crystal  symmetry  method  result
HfNiCuIn  F-43m  r2SCAN  mean Bader charge (Hf) 1.50 e; mean Bader charge (Ni) -0.90 e; mean Bader charge (Cu) -0.59 e; mean Bader charge (In) -0.01 e
monoclinic rubidium silver copper fluoride RbAgCuF6  C2, no. 5  HSE06  calculated least direct gap 2.64 eV
trigonal Ba-La-Mg-In compound BaLaMg2In2  P-3m1, no. 164  r2SCAN  states at the Fermi level 0.40 per eV per atom
rhombohedral scandium chloride Sc7Cl12  R3, no. 146  r2SCAN shifted to the HSE06 gap  refractive index at 589 nm (across c) 2.88; refractive index at 589 nm (along c) 2.39
orthorhombic rubidium platinum selenide Rb2Pt3Se4  Fmmm, no. 69  r2SCAN+rVV10  electron mass (along a) 0.43 m_e; electron mass (along c) 0.73 m_e; electron mass (along b) 1.9 m_e
trigonal RbKSeS  P3m1, no. 156  r2SCAN+rVV10  formation energy -1.10 eV/atom
triclinic La2Sb2O7  P1, no. 1  r2SCAN  elastic constant (C24) -5.4 GPa; elastic constant (C25) -5.7 GPa; elastic constant (C26) -5.8 GPa; elastic constant (C34) 2.9 GPa; elastic constant (C35) -0.5 GPa; elastic constant (C36) 1.5 GPa
hexagonal manganese zinc phosphide Mn6ZnP4  P-6m2, no. 187  r2SCAN  resistivity times mean free path along worst axis 52.3 ×10⁻¹⁶ Ω m²